Simulation summary

At the r2SCAN meta-GGA level, hexagonal UFeGa (P-62m) (remark: doubtful) shows a magnetic moment of 0.17 μB/atom.
At the HSE06 hybrid DFT level, tetragonal VMnPt4Al2 (P4mm) (shear strain of +0.75% between the [100] and [001] directions) shows a magnetic moment of 0.00 μB/atom.
At the DFT-LDA level, tetragonal MgFePd6 (P4/mmm) (+2% equibiaxial strain in (001)) shows a magnetic moment of 0.49 μB/atom.
At the TPSS level, tetragonal LuVNO (P4/mmm) shows a magnetic moment of 0.00 μB/atom.
According to GGA-PBEsol, rhombohedral La2Fe17 (R-3m) (-2% equibiaxial strain in (0001)) has a magnetic moment of 1.60 μB/atom.
According to MS-PBEl, monoclinic CrPd2Zn6 (C2/m) (in the CrPd2Au6 lattice) has a magnetic moment of 0.47 μB/atom.
According to PBEsol+SOC, VMnFeMg (F-43m) (remark: doubtful) has a magnetic moment of 0.49 μB/atom.
According to MS1, tetragonal Mn8Cr (I4/mmm) (remark: doubtful) has a magnetic moment of 0.55 μB/atom.